Simulation summary

r2SCAN gives MnRhBe2 (space group Fm-3m, no. 225) a mean E_vac for a set of vacancies of 1.65 eV. strained cells' stresses (r2SCAN+rVV10) gives 2H-WSe2 (space group P63/mmc, no. 194) (temperature: 300, carriers: holes, doping: 19) a longitudinal elastic stiffness given to AMSET of 103 GPa. r2SCAN gives CuBi2As (space group P4/mmm, no. 123) a cell volume per atom of 24.5 Å³/atom. In the lab, SrCN2 (phase not stated) shows a formation enthalpy of -72.5 kcal/mol, or -0.786 eV/atom (298 K). r2SCAN+rVV10 predicts that beta-SrCN2 has an E_form of -1.01 eV atom⁻¹. r2SCAN predicts that Li2BaGa3(110) surface (space group Cmcm, no. 63) (remark: on the Ba side of (110), next to Ba and Li) has a r2SCAN E_act for NH3_ads dissociation of 0.70 eV, a kinetic barrier to dissociative adsorption of NH3 gas with the r2SCAN meta-GGA of 0.17 eV and an ETS(NH3 dissociation, r²SCAN) of 0.171 eV. r2SCAN gives ThMn3Al2 (space group P6/mmm) a maximum local magnetic moment of 3.57 μB, a spontaneous magnetization of 0.00 T, an abs(P(EF)) of 0.00 % and an E(lowest non-FM order) − E(FM) of -100 meV per magnetic atom. As measured, AgBiO3 (R-3) has a density of 8.18 g/cm³ (ilmenite-type, 296 K, from unit cell, neutron powder diffraction). r2SCAN predicts that AgBiO3 (space group R-3, no. 148) has a theoretical density of 8.23 g/cc, a cohesive energy per atom of 3.40 eV atom⁻¹ and a DOS at EF of 0.153 per eV per atom. HSE06 gives cubic BaTiO3 (space group Pm-3m, no. 221) a net magnetization of 0.00 μB/atom.